KCdAs (P4/nmm, #129), temperature: 300
functional: r2SCAN+rVV10
r2SCAN Boltzmann-transport lattice thermal conductivity κ_l along the best-conducting direction at room temperature: 2.46 W/mK
direction-averaged phonon thermal conductivity of the isotopically pure crystal at room temperature from the Boltzmann transport equation with r2SCAN: 2.09 W/mK
4-phonon to total scattering rate ratio for heat-carrying modes (phonon BTE, r2SCAN, 300 K): 7.3 %
phonon mean free path at 50% cumulative lattice thermal conductivity at room temperature (BTE, r2SCAN): 21.0 nm
lattice thermal conductivity κ_a at room temperature from r2SCAN BTE calculations: 2.46 W/mK
κ_L along b at room temperature (r2SCAN, phonon BTE): 2.46 W/mK

UZr2N3 (P-3m1, #164), temperature: 300
functional: DFT-r2SCAN
remark: without scattering by electrons or spins; metallic, and in good metals electrons carry most of the heat; the lattice part leaves out scattering by electrons, so may be too high
r2SCAN Boltzmann-transport lattice thermal conductivity κ_l along the best-conducting direction at room temperature: 40.72 W/mK
direction-averaged phonon thermal conductivity of the isotopically pure crystal at room temperature from the Boltzmann transport equation with r2SCAN: 38.48 W/mK
lattice thermal conductivity κ_a at room temperature from r2SCAN BTE calculations: 40.72 W/mK
κ_L along b at room temperature (r2SCAN, phonon BTE): 40.72 W/mK
lattice contribution to the c-axis thermal conductivity at room temperature from Boltzmann transport theory at the r2SCAN level: 13.31 W/mK

CoTiO3 (R-3, #148), temperature: 300
functional: DFT-r2SCAN
remark: without scattering by spins
r2SCAN Boltzmann-transport lattice thermal conductivity κ_l along the best-conducting direction at room temperature: 9.02 W/mK
direction-averaged phonon thermal conductivity of the isotopically pure crystal at room temperature from the Boltzmann transport equation with r2SCAN: 9.03 W/mK
lattice thermal conductivity κ_a at room temperature from r2SCAN BTE calculations: 9.02 W/mK
κ_L along b at room temperature (r2SCAN, phonon BTE): 9.02 W/mK
lattice contribution to the c-axis thermal conductivity at room temperature from Boltzmann transport theory at the r2SCAN level: 9.01 W/mK

Y5GaSe5 (C2/m, #12), temperature: 300
functional: DFT-r2SCAN
remark: without scattering by electrons; metallic, and in good metals electrons carry most of the heat; the lattice part leaves out scattering by electrons, so may be too high
r2SCAN Boltzmann-transport lattice thermal conductivity κ_l along the best-conducting direction at room temperature: 9.25 W/mK
direction-averaged phonon thermal conductivity of the isotopically pure crystal at room temperature from the Boltzmann transport equation with r2SCAN: 7.38 W/mK
lattice thermal conductivity κ_a at room temperature from r2SCAN BTE calculations: 5.79 W/mK
κ_L along b at room temperature (r2SCAN, phonon BTE): 9.25 W/mK
lattice contribution to the c-axis thermal conductivity at room temperature from Boltzmann transport theory at the r2SCAN level: 6.32 W/mK